Sr-substituted polar orthorhombic ZrO₂ with Sr on 3.12% of cation sites and 1.56% of the O sites vacant to compensate it, in-plane cell vectors of the polar phase's (001) plane scaled by +2% biaxial strain, own orientation of lowest energy, one special quasi-random Zr₃₁SrO₆₃ cell | r2SCAN+rVV10 | average effective coordination number of Sr 6.3 | mean bond length around Sr 2.457 angstrom | average effective coordination number of Zr 6.5 | mean bond length around Zr 2.149 angstrom | average effective coordination number of O 3.3 | mean bond length around O 2.151 angstrom
polar orthorhombic (Pca21) Hf0.5Zr0.5O2 with Sr on 3.12% of the cation sites and compensating vacancies on 1.56% of the O sites, (111) film at +3% biaxial strain, one quasi-random Zr16Hf15SrO63 cell | r2SCAN+rVV10 | average effective coordination number of Sr 6.3 | mean bond length around Sr 2.463 angstrom | average effective coordination number of Hf 6.5 | mean bond length around Hf 2.137 angstrom | average effective coordination number of Zr 6.3 | mean bond length around Zr 2.150 angstrom
perovskite SrZrO3 with 6 Ca for Sr in 8 formula units, one quasi-random cell, stress-free, space group P21/m | r2SCAN+rVV10 (remark: not checked against measurements) | effective CN of Sr atoms 7.1 | maximum Sr displacement from the ideal position 0.25 angstrom | mean bond distance around Zr 2.098 angstrom | length of the shortest bond to any zirconium atom 2.079 angstrom | effective CN of Zr atoms 6 | maximum Zr displacement from the ideal position 0.04 angstrom
monoclinic (P21/c) HfO2 with Sr on 3.12% of the cation sites and compensating vacancies on 1.56% of the O sites, clamped to the polar phase's (111) plane at +3% biaxial strain, in its own lowest orientation, one quasi-random Hf31SrO63 cell | r2SCAN+rVV10 | average effective coordination number of Sr 5.8 | mean bond length around Sr 2.412 angstrom | average effective coordination number of Hf 6.6 | mean bond length around Hf 2.126 angstrom | average effective coordination number of O 3.3 | mean bond length around O 2.126 angstrom
Sr-doped monoclinic Hf₀.₅Zr₀.₅O₂ (P21/c) with Sr on 6.25% of cation sites and charge-compensating vacancies on 3.12% of O sites, in-plane cell vectors of the polar phase's (111) plane scaled by 0% biaxial strain, own orientation of lowest energy, one special quasi-random Hf₁₅Zr₁₅Sr₂O₆₂ cell | r2SCAN+rVV10 (remark: the monoclinic phase is strongly distorted) | average effective coordination number of Sr 6.0 | mean bond length around Sr 2.430 angstrom | average effective coordination number of Hf 6.1 | mean bond length around Hf 2.108 angstrom | average effective coordination number of Zr 6.1 | mean bond length around Zr 2.129 angstrom
layer-doped Pca21 HfO₂ (Sr cation fraction 6.25%, adjacent cation planes parallel to the ab plane filled in succession, charge compensated by vacancies on 3.12% of the O sublattice), supercell of Hf₃₀Sr₂O₆₂, σij = 0 for all components | r2SCAN+rVV10 | average effective coordination number of Sr 6.3 | mean bond length around Sr 2.446 angstrom | average effective coordination number of Hf 6.6 | mean bond length around Hf 2.125 angstrom | average effective coordination number of O 3.3 | mean bond length around O 2.128 angstrom